{"formula": "ZnSnAsP", "sg": "I212121", "xc": "r2SCAN", "electronic permittivity by r2SCAN": 11.81}
{"formula": "V₂B", "sg": "I4/mcm", "xc": "r2SCAN", "net magnetic moment [μB per atom]": 0.00}